First-principles data

Zn2Cd2S3Se (space group #123) was studied in MACE-MPA-0 (machine-learned potential), where its formation energy per atom equals -0.44 eV/atom.
Within SevenNet-l3i5 (machine-learned potential), Fe4CoPd2Ni (space group #139) is found to have a formation energy per atom of -0.04 eV/atom.
K2AlInSb2 (space group #8) was studied in mBEEF, where its V/N equals 34.9 Å³/atom.
Hf2Ni4ZnGa (space group P-3m1) (+1.6% uniaxial strain along [1-100], other dimensions held) was studied in r²SCAN, where its optical reflectance for 589 nm light equals 46.73 %, its n(589 nm) equals 2.627, its optical extinction coefficient at a wavelength of 589 nm equals 2.564, its n(193 nm) equals 1.385 and its optical extinction coefficient at a wavelength of 193 nm equals 2.189.
Co5Pd (space group #164) was studied in PET-OMat-S (machine-learned potential) (remark: without LO-TO splitting), where its highest-frequency Γ mode without LO–TO splitting equals 261 cm-1.
Within r²SCAN, K2ZnSe2 (space group #72) is found to have a Debye temperature from elastic constants of 197.7 K.
Within HSE, AuRhO2 (space group #194) is found to have a calculated E_gap of 1.73 eV.
Within GGA-PBEsol, Ti2Co4CuRh (space group #123) is found to have a V/N of 11.7 Å³/atom.
calcium pyrophosphate (space group #12) was studied in r²SCAN, where its formation energy per atom equals -2.98 eV/atom. Experiment gives Ca2P2O7 (β, P41) a formation enthalpy of -798 kcal/mol (298 K).
NaBaLaBr6 (space group #143) (+0.5% biaxial strain in the (0001) plane) was studied in HSE, where its calculated E_gap equals 5.17 eV.
Within optPBE-vdW, a freestanding sheet of SnMoS4 (+1.6% biaxial strain in its plane) is found to have an ionization energy of 6.23 eV.
Li2MgSn (space group #216) was studied in r²SCAN, where its density equals 3.380 g/cm3, its mean nearest-neighbour (NN) spacing equals 2.925 angstrom, its lattice parameter along the a axis equals 6.756 angstrom and its ⟨d_NN⟩ (Sn site, 8-fold coordination) equals 2.925 angstrom.
ordered Zr0.5Ti0.5Co (space group #123) (P4/mmm order with 67% unlike pairs) was studied in PBEsol+DMFT, where its maximum PM-phase persistent d-shell moment equals 0.547 Bohr magnetons, its largest instantaneous d-shell magnetic moment equals 1.631 Bohr magnetons and its mass enhancement m*/m equals 1.803.
C26H26Br2N2Te3 (space group #2) was studied in OFR2 (remark: doubtful: the result may have an error that comes from the set-up or the analysis), where its m_e* equals 1.82 m_0.
Within GGA-PBEsol, Fe4CoNi3 (space group #99) (+3% biaxial strain in the (100) plane) (remark: doubtful) is found to have an electronic density of states near the Fermi level (within about 0.2 eV) of 1.019 states/eV per atom, a degree of spin polarisation around E_F of -51.08 %, a largest local spin magnetic moment μ_spin of 2.561 Bohr magnetons and a strain energy per atom of 23.49 meV atom⁻¹.
Within vdW-DF-cx, Ti2WAl3 (space group #65) is found to have a calculated E_gap of 0.00 eV.
Within PET-OMat-S (machine-learned potential), LiLuNiSn (space group F-43m) is found to have a polycrystalline P-wave velocity of 4.322 km/s, a shear sound speed (polycrystalline) of 2.589 km/s and a Debye temperature from elastic constants of 332.8 K.
Within r²SCAN, MnZnB (space group #65) is found to have an electronic density of states near the Fermi level (within about 0.2 eV) of 0.403 states/eV per atom, a degree of spin polarisation around E_F of -18.61 % and a largest local spin magnetic moment μ_spin of 1.397 Bohr magnetons.
Within GGA-PBEsol, RbLi2BrCl2 (space group #71) (+0.8% uniaxial strain along [010]) (remark: doubtful) is found to have a directional harmonic mean hole mass ⟨1/m_h*⟩⁻¹ of 1.395 m_0.
naquite (iron monosilicide) (-4.5% biaxial strain in the (110) plane) was studied in N12, where its strain energy per atom equals 73.23 meV atom⁻¹ and its average in-plane stress (tensile positive) equals -24.92 GPa.
Within GGA-PBEsol, Li2AlGaTe4 (space group Pc) is found to have a calculated E_gap of 1.77 eV.
V2RhNi (space group P4/mmm) was studied in r²SCAN, where its formation energy per atom equals -0.24 eV/atom.
Tl2TaSBr5 (space group I4mm) was studied in evGW@r2SCAN, where its calculated E_gap equals 4.02 eV.
Within GGA-PBEsol, BeCd3SeTe3 (space group Amm2) (on the lattice of BeZn3SeTe3) is found to have a mean nearest-neighbour (NN) spacing of 2.424 angstrom and a ⟨d_NN⟩ (Cd site, 4-fold coordination) of 2.612 angstrom.
Within HSE06@PBE, KH2PO3S (space group #8) (+3% biaxial strain in the (001) plane, other dimensions held) is found to have a calculated E_gap of 5.75 eV.
WV2CrN4 (space group Cmmm) was studied in LDA, where its total magnetic moment per atom equals 0.22 μ_B/atom.
Within PET-OMat-S (machine-learned potential), Fe9Al2Ge (space group #164) is found to have an elastic modulus C44 of 49.31 GPa, a Poisson's ratio (Voigt–Reuss–Hill average) of 0.318, a polycrystalline P-wave velocity of 5.402 km/s, a shear sound speed (polycrystalline) of 2.789 km/s and a Debye temperature from elastic constants of 404.3 K.
ordered Cd0.25Mg0.75Te (space group #25) was studied in MACE-MPA-0 (machine-learned potential) (remark: without LO-TO splitting), where its highest-frequency Γ mode without LO–TO splitting equals 243 cm-1.
InBN2 (space group #156) was studied in HSE, where its calculated E_gap equals 1.90 eV.
C8H7Cl4N2O2 (space group #11) (at 3 GPa) was studied in rVV10, where its softest optical mode frequency at q = 0 (negative if unstable) equals 44.96 cm-1.
Ba2Mo3O8 (space group #12) was studied in PET-OMat-S (machine-learned potential) (remark: without LO-TO splitting), where its highest-frequency Γ mode without LO–TO splitting equals 615 cm-1.
TaNb9 (space group P4/mmm) (-1% biaxial strain in the (001) plane) was studied in GGA-PBEsol, where its calculated E_gap equals 0.00 eV.